zirconium diselenide (ZrSe₂) (Fm3̄m); LDA (remark: doubtful: it includes the strain energy of another functional's geometry); energy relative to the P42/nmc phase 58.66 meV/atom
zirconium disulfide (ZrS₂) (Pa3̄); PET-OMAD-S (machine-learned potential); energy relative to the P42/nmc phase 56.99 meV/atom
rutile-type zirconia (P4₂/mnm); rSCAN (remark: doubtful: it includes the strain energy of another functional's geometry); energy relative to the P42/nmc phase 36.05 meV/atom
o-hafnium oxide (Pca2₁); r2SCAN+D3(BJ); energy relative to the P42/nmc phase -26.87 meV/atom
hafnium disulfide (HfS₂) (Fm3̄m); revPBE (remark: doubtful: it includes the strain energy of another functional's geometry); energy relative to the P42/nmc phase 78.48 meV/atom